Computed values

r²SCAN gives trigonal BiInCsH(11-20) surface (space group P3m1) (slab thickness = 4.8 Å) an ionization potential of 3.86 eV. r²SCAN+D3(BJ) predicts that a sheet of monoclinic Ga6Te4SeS (space group Cm) (1-layer slab) (remark: doubtful) has an ionization potential of 5.52 eV. r²SCAN+D3(BJ) predicts that orthorhombic AgScSe2(100) surface (space group P2_12_12_1) (slab thickness = 7.9 Å) has an ionization potential of 5.85 eV. HSE gives tetragonal IrCs2FCl5(100) surface (space group I4mm) (slab thickness = 3.6 Å) an ionization potential of 6.76 eV. r²SCAN+SOC predicts that orthorhombic LaLiGe2(001) surface (space group Pnma) (slab thickness = 5.4 Å) has an ionization potential of 3.26 eV. optB86b-vdW gives a sheet of AsP (space group P21/m) (1 layer) an ionization potential of 5.70 eV. HSE predicts that the (100) facet of tetragonal AgSbS2 (silver antimony sulfide) (space group P4mm) (slab thickness = 5.5 Å) has an ionization potential of 5.78 eV. r²SCAN predicts that orthorhombic VLiRb2S4(010) surface (space group Fddd) (slab thickness = 16.3 Å) has an ionization potential of 5.29 eV. HSE predicts that orthorhombic Ag2CaSiSe4(100) surface (space group I222) (slab thickness = 10.6 Å) has an ionization potential of 5.76 eV. HSE predicts that orthorhombic Zn3SSeTe(100) surface (space group Imm2) (slab thickness = 6.0 Å) has an ionization potential of 5.79 eV. TASK gives orthorhombic CdBeSe2(010) surface (space group Pna2_1) (slab thickness = 11.9 Å) an ionization potential of 6.23 eV. r²SCAN+D3(BJ)-ATM gives a sheet of monoclinic MoWS3Se (space group Cm) (3-layer-thick film) (remark: doubtful) an ionization potential of 5.82 eV.